With DFT-r2SCAN, we obtain for the (111) surface of Ga2Ti7O6 [C2/m] a specific surface energy of 1.44 J/m2.

With r2SCAN+rVV10, we obtain for the (012) surface of Hg5Pb [Pmmn] a specific surface energy of 0.52 J/m2.

Calculations on hexagonal Au2Al2Sn [P6_3/mmc] with DFT-r2SCAN yield a formation energy from the elements of -0.33 eV per atom.

With r2SCAN+U, we obtain for trigonal FeZrSbO6 [P312] a phonon mean free path at 50% cumulative lattice thermal conductivity at 300 K (BTE, r2SCAN+U) of 60.6 nm and a r2SCAN+U BTE 4ph share of heat-carrying phonon scattering at T = 300 K of 2.7 %.

With strained cells' levels (r2SCAN, without spin-orbit coupling), we obtain for chalcopyrite cadmium tin phosphide [I-42d] a DP constant for holes of 1.3 eV.

Calculations on tetragonal germanium diselenide (GeSe2) [I-42d] with r2SCAN's bands fitted to HSE06's (with spin-orbit coupling) yield a HSE06+SOC band gap of the bands used of 2.48 eV.

With DFT-r2SCAN, we obtain for V2Al [I4/mmm] a calculated density of 5.05 g/cc, a cohesive energy per atom of 4.54 eV per atom and a density of states at the Fermi level of 0.84 per eV per atom.

With r2SCAN+rVV10, we obtain for the orthorhombic SbAsSe3 (103) surface [Pnma] a specific surface energy of 0.24 J/m2.

With DFT-r2SCAN, we obtain for the monoclinic Sc5NCl8 (201) surface [C2/m] a specific surface energy of 0.20 J/m2.

Calculations on orthorhombic TlCaZrF7 [Cmcm] with DFT-HSE06 yield a calculated smallest direct band-gap energy Eg,dir of 6.78 eV.

Calculations on monoclinic Li2HfS3 [C2/m] with DFT-HSE06 yield a calculated band-gap energy of 2.60 eV.

With DFT-r2SCAN, we obtain for the (011) surface of HfMoAl [Amm2] a specific surface energy of 2.31 J/m2.